First-principles data

TPSS predicts that AsIn₂N (P4/mmm, no. 123) (remark: doubtful: it includes the strain energy of another functional's geometry) has an InN–InAs mixing energy (Fm-3m endmembers as reference) of 430.5 meV per atom.